## HfPd2In in P4/mmm, -0.75% uniaxial strain along [100]
LDA (VWN) results
density of states within about 0.2 eV of the Fermi energy: 0.517 states/eV per atom
Fermi velocity averaged over the Fermi surface: 4.113 10⁵ m/s

## CuAu-ordered AgInSe2
PBEsol results
calculated bandgap: 0.00 eV
lab value: AgInSe2 (chalcopyrite, I-42d): band gap = 1.24 eV (direct)

## orthorhombic zirconium iron sulfide (ZrFeS2) in Pmma
SevenNet-l3i5 (machine-learned potential) results
remark: not the ground state; without LO-TO splitting
highest optical phonon frequency at Γ: 316 1/cm

## orthorhombic SrPbPI in Pmm2, constrained to the SrPbPBr lattice
rVV10 results
remark: doubtful: the gap is so narrow that the bands may be crossed or inverted
calculated smallest direct gap: 0.873 eV

## Zr2GeSiO8 in I-4
r²SCAN results
volume per atom: 10.2 Å^3/atom

## monoclinic Al3In2N2Sb3 in Cm
PET-OMat-S (machine-learned potential) results
formation energy: -0.15 eV atom⁻¹

## monoclinic CsCN5O2 in Cc
PBEsol results
calculated smallest direct gap: 2.800 eV

## Ca4ZnS5 in R-3m
vdW-DF-cx results
directionally averaged hole effective mass (harmonic mean): 0.546 mₑ